DFT results

Formula & Space group & Case & Functional & Remark & Result \\
\hline
FeCo$_{4}$Si & P3m1, no. 156 & - & r2SCAN meta-GGA & - & crystallographic density D$_{x}$ 8.05 g/cm3; formation energy ΔE$_{cp}$ relative to the most competing phases 60 meV atom⁻¹; cohesive energy per atom 4.92 eV/atom; electronic density of states at the Fermi level N(E$_{F}$) 0.71 per eV per atom \\
YbBe$_{8}$As$_{2}$P$_{4}$ & Immm, no. 71 & (001)-oriented surface & r2SCAN meta-GGA & - & γ$_{surf}$ 0.71 J/m2 \\
BeNH & Pmn2$_{1}$, no. 31 & - & r2SCAN+rVV10 & - & atomic volume 8.2 Å³ per atom \\
Nd$_{2}$Te$_{3}$ & Pnma, no. 62 & - & r2SCAN+rVV10 & 4f moments left out & net magnetization 0.00 μB/atom \\
Gd9Ti6NbO28 & P1 & - & r2SCAN meta-GGA & the magnetic order is undecided & largest atomic magnetic moment 6.86 Bohr magnetons; saturation magnetisation μ_0M_s 0.15 T; ferromagnetic stabilization energy relative to the lowest competing magnetic order -3 meV per magnetic atom \\
BeZr$_{6}$I$_{12}$ & R$\bar{3}$, no. 148 & - & HSE06 hybrid DFT & - & computed smallest direct band-gap energy E$_{g}$,dir 1.45 eV \\
ordered Ba$_{0.5}$Sr$_{0.5}$MgZnP$_{2}$ & P$\bar{3}$m1, no. 164 & - & r2SCAN+rVV10 & - & incompressibility 63 GPa \\
Zr2As3Se & P4mm & - & r2SCAN meta-GGA & - & atomic volume 19.5 Å³ per atom \\
As$_{2}$Te$_{2}$Se & P2$_{1}$, no. 4 & temperature: 600, bands: hse06, carriers: electrons, doping: 19 & phonons at Γ and the response to a field (r2SCAN+rVV10) & - & static dielectric constant used in AMSET 16.7; effective polar-mode energy E$_{po}$ 12 meV \\
TiPd$_{5}$Au$_{2}$ & P4/mmm, no. 123 & - & r2SCAN meta-GGA & - & shear elastic modulus 56 GPa; E 152 GPa \\
SrSb$_{2}$Te$_{4}$ & R$\bar{3}$m, no. 166 & - & HSE06 hybrid DFT & - & computed smallest direct band-gap energy E$_{g}$,dir 0.79 eV \\
NaBr$_{2}$Cl & Pnma, no. 62 & (110)-oriented surface & r2SCAN+rVV10 & - & γ$_{surf}$ 0.18 J/m2 \\